Task: estimate the PET-MAD-S 1.6 (machine-learned potential) result for CdZnCa<sub>2</sub>Si<sub>2</sub> (No. 12).
Answer: Debye temperature Θ<sub>D</sub> from the average sound velocity 372.5 K

Q: What does MACE-MPA-0+D3(BJ) (machine-learned potential) give for Pt<sub>3</sub>HfS<sub>8</sub> (No. 164) (+1.5% biaxial strain in the (0001) plane)?
A: The average volume per atom is 19.2 Å³/atom.

Q: What does GGA-PBEsol give for Cs2CdZrO4 (I-4)?
A: The maximum zone-centre vibrational frequency of the computational cell is 732.0 cm-1.

Q: What does HSE give for NiLaBN (No. 129)?
A: The calculated electronic band gap is 0.00 eV.
In experiments on it, the band gap is 0 eV (a metal, no gap).